Simulation summary

- TeSeO4 (space group Ima2, No. 46), As(Se) center: the study of a defect (r2SCAN, against HSE06's band edges, with one trapped carrier's self-interaction removed) dopant formation energy at mid-gap 0.02 eV